Computed values

When an Ar interstitial defect (Ar_i) in ordered Ga0.125Al0.875N (Cm) (ordered alloy) is calculated with DD-RSH-CAM (remark: the guest may have taken a host atom's site; this charge state isn't settled), the distance from the Ar atom to its nearest neighbour, Al (charge +3) is 2.43 Å.